DFT results

At the r2SCAN meta-GGA level, trigonal Mg3S4 (magnesium sulfide) in P-3m1, trigonal shows a G of 33 GPa and a Young's modulus E of 86 GPa. According to DFT (PBEsol), monoclinic BiLaO12Ta2Y2 in P2/c, monoclinic has a G of 62 GPa and a Young's modulus E of 162 GPa. At the r2SCAN meta-GGA level, cubic Sc6Cd2N (scandium cadmium nitride) in Fm-3m, cubic shows a G of 55 GPa and a Young's modulus E of 135 GPa. According to r2SCAN meta-GGA, tetragonal BCuS2 in I-42d, tetragonal has a G of 69 GPa and a Young's modulus E of 175 GPa. At the r2SCAN meta-GGA level, trigonal BBaCuS7Si2 in P31, trigonal shows a G of 29 GPa and a Young's modulus E of 74 GPa. At the r2SCAN+rVV10 level, monoclinic Al2C9OSi8 in P21, monoclinic shows a G of 169 GPa and a Young's modulus E of 400 GPa. According to r2SCAN meta-GGA, cubic Sc6In2O (scandium indium oxide) in Fm-3m, cubic has a G of 43 GPa and a Young's modulus E of 110 GPa. According to r2SCAN meta-GGA, anatase O2Ti in I41/amd, tetragonal has a G of 62 GPa and a Young's modulus E of 168 GPa. Measurements on O2Ti (rutile, P42/mnm) find a Young's modulus of 290 GPa. Measurements on O2Ti (tetragonal) find a shear modulus of 113 GPa (polycrystal, 293 K). According to r2SCAN meta-GGA, BaCuAlSi2S7 in P31 has a G of 17 GPa and a Young's modulus E of 44 GPa. At the r2SCAN meta-GGA level, cubic ordered Ba1.75Sr0.25PbTiO6 in P-43m, cubic shows a G of 88 GPa and a Young's modulus E of 221 GPa. According to r2SCAN meta-GGA, tetragonal Ta3Mn3N (tantalum manganese nitride) in I41md, tetragonal has a G of 137 GPa and a Young's modulus E of 323 GPa. According to r2SCAN meta-GGA, rhombohedral W8Ge (tungsten germanide) in R-3, rhombohedral has a G of 125 GPa and a Young's modulus E of 330 GPa. According to r2SCAN meta-GGA, hexagonal TiVWB6 (titanium vanadium tungsten boride) in P-6m2, hexagonal has a G of 230 GPa and a Young's modulus E of 545 GPa. According to r2SCAN meta-GGA, hexagonal Mo2Ni3P (molybdenum nickel phosphide) in P63/mmc, hexagonal has a G of 139 GPa and a Young's modulus E of 357 GPa. According to DFT (PBEsol), orthorhombic Ti3P (titanium phosphide) in Pnma, orthorhombic has a G of 75 GPa and a Young's modulus E of 194 GPa. At the r2SCAN meta-GGA level, trigonal Al5MoO9 (aluminum molybdenum oxide) in P-3, trigonal shows a G of 150 GPa and a Young's modulus E of 375 GPa. At the r2SCAN meta-GGA level, Ta6Ni7 in R-3m shows a G of 112 GPa and a Young's modulus E of 288 GPa. At the r2SCAN+U level, 3R-AlCuO2 shows a G of 83 GPa and a Young's modulus E of 217 GPa. At the r2SCAN meta-GGA level, trigonal InO6TeTl in P321, trigonal shows a G of 53 GPa and a Young's modulus E of 141 GPa. At the r2SCAN meta-GGA level, CoNi3 in Pmma shows a G of 88 GPa and a Young's modulus E of 234 GPa. At the r2SCAN meta-GGA level, hexagonal intermetallic Hf5Zr3Ti in P63/mcm, hexagonal shows a G of 62 GPa and a Young's modulus E of 156 GPa. At the r2SCAN meta-GGA level, monoclinic MgV3O4 (magnesium vanadium oxide) in C2/m, monoclinic shows a G of 113 GPa and a Young's modulus E of 282 GPa. At the r2SCAN meta-GGA level, ZrB3 in R-3m shows a G of 144 GPa and a Young's modulus E of 346 GPa. According to DFT (PBEsol), orthorhombic LiGa2VN4 (lithium gallium vanadium nitride) in Pmn21, orthorhombic has a G of 71 GPa and a Young's modulus E of 182 GPa.